Within HSE06, the (110) face of CsCl-type iron monosilicide (13.5 Å thick film) is found to have an electronic density of states near the Fermi level (within about 0.2 eV) of 0.198 states/eV per atom.
Within r2SCAN+D3(BJ), monoclinic Sr₄SeSI₄ (space group C2/m, monoclinic) is found to have a mass density of 4.237 g/cc, a mean nearest-neighbor separation of 3.161 Å, a lattice parameter along the a axis of 22.88 Å, a lattice parameter b of 4.515 Å, a lattice constant c of 7.822 Å and an angle between the a and c axes of the conventional cell of 110.0 deg.